Crystal & Method & Remark & Adsorption energy from the free atom (negative if bound) [eV] \\
\hline
one adsorbed W atom on an Cu(111) substrate & RPBE & the same calculation in r2SCAN+rVV10 missed its lab check on metal adatoms & -2.616 \\